Task: estimate the r²SCAN+rVV10 result for LiGe2As3 (Cc).
Answer: volume 22.6 Å3/atom